{"compound": "Ag5Sr", "space_group": "P6/mmm, #191", "system": "+1.5% biaxial strain parallel to (11-20)", "method": "GGA-PBEsol", "calculated energy band gap [eV]": 0.00}
{"compound": "InAlSi2O7", "space_group": "C2, #5", "method": "r2SCAN+D4", "mean atomic volume [Å³ per atom]": 10.6}
{"compound": "Al2Ga2BN5", "space_group": "Imm2, #44", "method": "MACE-MPA-0 (machine-learned potential)", "remark": "without LO-TO splitting", "ω_max(Γ) [cm^-1]": 945}
{"compound": "HfMgN2", "space_group": "I41/amd, #141", "system": "uniaxially strained by +1.2% along [100]", "method": "r²SCAN", "elastic strain energy [meV atom⁻¹]": 1.783, "σ (uniaxial, tension positive) [GPa]": 4.378}
{"compound": "MoPbF6", "space_group": "R-3, #148", "method": "HSE", "remark": "doubtful", "calculated energy band gap [eV]": 2.21}
{"compound": "H3SBr", "space_group": "R3m, #160", "method": "DD-r2SCANH", "calculated smallest valence-to-conduction band gap at the same k-point [eV]": 6.924}
{"compound": "Zn4Mg3S5Se2", "space_group": "R3m, #160", "method": "GGA-PBEsol", "static relative permittivity": 8.4}
{"compound": "Pd3RhSc4", "space_group": "P4/mmm, #123", "method": "r²SCAN", "heat of formation [eV/atom]": -0.97}